DFT results

At the r2SCAN level, the (103) Ta7WSi16 surface (space group I4/mmm) shows a surface energy of 2.1 J/m². According to r2SCAN, the (100) surface of Sc3AsS3 (space group Pm-3m) (remark: may be polar) has a surface energy of 0.6 J/m². At the r2SCAN level, the (10-2) Sr3W2O9 surface (space group C2/c) shows a surface energy of 0.7 J/m². According to r²SCAN+rVV10, the (01-12) Sr2CdS3 surface (space group P-3m1) has a surface energy of 0.5 J/m². At the r²SCAN+rVV10 level, the (310) surface of Mg2HgS3 (space group Cmc21) shows a surface energy of 0.6 J/m². At the r2SCAN level, the (103) Fe3AlSi2 surface (space group P4/mmm) (NM calculation) shows a surface energy of 2.5 J/m². At the r2SCAN level, the (1-20) HoWO4Br surface (space group P-1) shows a surface energy of 0.4 J/m². At the r²SCAN+rVV10 level, the (001) Ba3YBi3 surface (space group Cmce) shows a surface energy of 0.4 J/m². At the r2SCAN level, the (10-11) NiAl6TiO12 surface (space group R-3) shows a surface energy of 1.7 J/m². According to r2SCAN, the (010) surface of Ti2Si (space group Immm) has a surface energy of 1.9 J/m². According to r2SCAN, the (101) surface of Ta35WN18 (space group P1) has a surface energy of 2.8 J/m². At the r2SCAN level, the (10-14) surface of Ca2NBr (calcium nitride bromide) (space group R-3m) shows a surface energy of 0.5 J/m². According to r2SCAN, the (001) YSc2TlN surface (space group P4/mmm) has a surface energy of 1.1 J/m². According to r2SCAN, the (11-1) Sc2WC2 surface (space group C2/c) has a surface energy of 2.2 J/m². According to r²SCAN+rVV10, the (112) Na2MgSiTe4 surface (space group I-4) has a surface energy of 0.4 J/m². According to r2SCAN, the (10-11) MgNi7Ge4O16 surface (space group R-3m) (remark: may be polar) has a surface energy of 1.9 J/m². According to r2SCAN, the (01-12) LiScTi2O6 surface (space group R3) has a surface energy of 1.3 J/m². At the r²SCAN+rVV10 level, the (110) LiAg2SbS4 surface (space group Pmn21) shows a surface energy of 0.3 J/m². According to r2SCAN, the (112) CsBaCaH3S surface (space group P4/nmm) (remark: perhaps lowered by a distortion) has a surface energy of 0.1 J/m². According to r2SCAN, the (001) Re2Si3 surface (space group I4/mmm) has a surface energy of 1.7 J/m². At the r²SCAN+rVV10 level, the (101) CeZnAsN surface (space group P4/nmm) shows a surface energy of 1.1 J/m². According to PBEsol, the (110) NaLaTa2O7 surface (space group Imma) has a surface energy of 1.4 J/m². At the r2SCAN level, the (211) Y2AlSi2 surface (space group Immm) shows a surface energy of 1.3 J/m². At the r2SCAN level, the (021) ScHf3N surface (space group Pmn21) shows a surface energy of 1.9 J/m². According to r2SCAN, the (010) marcasite-type sodium superoxide surface has a surface energy of 0.3 J/m². According to r2SCAN, the (110) surface of Zn8Ga4TaSb3N16 (space group P1) has a surface energy of 1.4 J/m². According to r2SCAN, the (110) Si15C12N4 surface (space group I-43m) has a surface energy of 3.1 J/m². At the r²SCAN+rVV10 level, the (130) surface of InAl2Sb3 (space group C222) shows a surface energy of 0.7 J/m². According to r2SCAN, the (012) BaTbCuSeS2 surface (space group Pnma) has a surface energy of 0.6 J/m². According to r2SCAN, the (332) Y4Rh3 surface (space group I-43d) has a surface energy of 1.3 J/m². At the r²SCAN+rVV10 level, the (101) ScSbO4 surface (space group P2/c) shows a surface energy of 2.2 J/m². At the r²SCAN+rVV10 level, the (10-1) surface of Nb2Se9 (space group P-1) shows a surface energy of 0.2 J/m².